Calculated properties

When carbon-site phosphorus (PC) in 2H-SiC (1 in 24) is calculated with hybrid DFT (HSE06) (remark: doubtful), the net spin moment of the cell is 0.249 μB and the largest spin moment on one atom is 0.003 μB.